Simulation summary

I4/mmm K2MgH4(001)/Fd-3m Ge(100); r²SCAN+rVV10; work of separation 0.967 J/m²; shortest distance across 1.84 Å; interface dipole -4.07 eV
Fm-3m HoTe(100)/Pnma Sb2Se3(100); r²SCAN+rVV10 (remark: this method failed a lab check: work of separation); work of separation 0.790 J/m²
Pm-3m ZrIr3(111)/P63/mmc MoS2(0001); r²SCAN+rVV10 (remark: this method failed a lab check: work of separation); work of separation 1.90 J/m²
P-31m Ta2N(10-10)/I-43d Bi4Si3O12(100); r²SCAN+rVV10 (remark: this method failed a lab check: work of separation); work of separation 2.97 J/m²
P63/mmc Ti(10-11)/Fm-3m Rh2P(100), lattice match 3; r²SCAN+rVV10; work of separation 6.21 J/m²; shortest distance across 2.38 Å; contact potential -0.572 eV
Fm-3m Co(100)/P-4m2 AlGaAs2(001) [zincblende (100)]; r²SCAN+rVV10 (remark: this method failed a lab check: work of separation); work of separation 2.00 J/m²
Pnma Ir2Si(001)/P-6m2 WC(10-11); r²SCAN+rVV10; work of separation 4.86 J/m²; shortest distance across 2.11 Å; contact potential 0.966 eV
R-3m CaCN2(01-12)/C2/c BiVO4(010); r²SCAN+rVV10; work of separation 0.776 J/m²; shortest distance across 2.36 Å; interface dipole -0.884 eV
C2/m NbSb2(001)/P42/mnm IrO2(100); r²SCAN+rVV10; work of separation 3.70 J/m²; shortest distance across 1.95 Å; contact potential -2.45 eV
Pm-3m SrZrO3(100)/F-43m InP(100), lattice match 2; r²SCAN+rVV10; work of separation 1.28 J/m²; shortest distance across 2.11 Å; interface dipole -0.659 eV
F-43m SiGe(110)/R-3m SnSb2Te4(0001); r²SCAN+rVV10; work of separation 0.710 J/m²; shortest distance across 2.59 Å
R-3m CuGaO2(11-20) on Pnma TcP3(100); r²SCAN+rVV10; work of separation 1.46 J/m²; shortest distance across 2.21 Å; interface dipole -0.150 eV
I41/amd YSi2(001) on I-42m Cu2CdGeSe4(001); r²SCAN+rVV10 (remark: this method failed a lab check: work of separation); work of separation 1.21 J/m²
I41/amd Sn(100)/Pm-3m NiAl(110); r²SCAN+rVV10; work of separation 1.57 J/m²; shortest distance across 2.55 Å; contact potential -0.683 eV
Pm-3m BaZrO3(110)/F-43m GaSb(110); r²SCAN+rVV10; work of separation 1.21 J/m²; shortest distance across 1.93 Å; interface dipole -1.84 eV
I41/amd Sn(110)/Fm-3m NbC(100); r²SCAN+rVV10; work of separation 1.06 J/m²; shortest distance across 2.38 Å; contact potential 0.794 eV